1. NiRh₂Zn (P4/mmm): r²SCAN net magnetization 0.0 Bohr magnetons per atom
2. HfCo₂Pd (P4/mmm): r²SCAN net magnetization 0.5 Bohr magnetons per atom